Simulation summary

* rhodium tin phosphide Rh2SnP in Pmmn, No. 59: r²SCAN d_NN(Rh–P) 2.32 Å, d_NN(Rh–Sn) 2.77 Å
* Er2UO6 in Immm: r²SCAN d_NN(U–O) 2.15 Å, d_NN(Er–O) 2.30 Å
* cobalt rhodium phosphide CoRhP in Pnma, No. 62: r²SCAN d_NN(Co–P) 2.19 Å, d_NN(Rh–P) 2.33 Å
* K3La2PaS6 in C2/m: r2SCAN+rVV10 d_NN(Pa–S) 2.79 Å, d_NN(La–S) 2.91 Å, d_NN(K–S) 3.16 Å
* C6H7AuN4 in P-1, No. 2: r2SCAN+rVV10 d_NN(N–H) 1.04 Å, d_NN(C–H) 1.07 Å, d_NN(C–N) 1.16 Å, d_NN(Au–C) 1.97 Å
* Ca-La-Mg compound Ca5LaMg6 in Immm, No. 71: r²SCAN d_NN(Ca–Mg) 3.43 Å, d_NN(La–Mg) 3.44 Å
* cesium cobalt plutonium oxide Cs2CoPu3O12 in R-3m, No. 166: r²SCAN d_NN(Pu–O) 1.87 Å, d_NN(Co–O) 2.01 Å, d_NN(Cs–O) 3.24 Å
* manganese iron cobalt antimonide MnFeCoSb in F-43m, No. 216: r²SCAN d_NN(Fe–Sb) 2.57 Å, d_NN(Mn–Co) 2.57 Å, d_NN(Mn–Fe) 2.57 Å
* C14H14MnN4O4 in Iba2: r2SCAN+rVV10 d_NN(Mn–O) 2.10 Å
* Y4Ru3Pt in P4/mmm: r²SCAN d_NN(Y–Ru) 2.94 Å, d_NN(Y–Pt) 2.97 Å
* CoSi64 in P-43m: r²SCAN distance between nearest silicon atoms 2.34 Å, d_NN(Co–Si) 2.40 Å
* mercury beryllium telluride Hg3BeTe4 in I-42m, No. 121: r2SCAN+rVV10 d_NN(Be–Te) 2.45 Å, d_NN(Hg–Te) 2.81 Å
* Ca-Pd-Al compound Ca2PdAl12 in P4/nbm, No. 125: r²SCAN d_NN(Pd–Al) 2.55 Å, distance between nearest aluminum atoms 2.56 Å, d_NN(Ca–Al) 3.17 Å
* sodium strontium vanadium oxide Na2SrV2O7 in R32, No. 155: r²SCAN d_NN(V–O) 1.69 Å, d_NN(Na–O) 2.24 Å, d_NN(Sr–O) 2.52 Å
* barium platinum germanide BaPtGe2 in Cmcm, No. 63: r²SCAN d_NN(Pt–Ge) 2.58 Å, d_NN(Ba–Ge) 3.32 Å
* KTlGeTe2S in C2/m: r2SCAN+rVV10 d_NN(Ge–S) 2.29 Å, d_NN(Ge–Te) 2.53 Å, d_NN(Tl–Te) 3.22 Å, d_NN(K–S) 3.42 Å